Calculated properties

bare Cu(111) surface, surface Cu atom (bonded to 9 Cu, and to F of the adsorbate; level with the adsorbate-free surface's top heavy atom; one of 6 alike) beside reacted XeF2 (split into Xe (with no bond to the surface) and 2 × F (on Cu)), adsorbed at an areal density of 1.14/nm² by r2SCAN on r2SCAN+rVV10 geometries (remark: other products may be lower) => Cu Bader charge (ground state) 0.19 e, Bader charge on core-ionised Cu, counting the hole's positive charge 0.68 e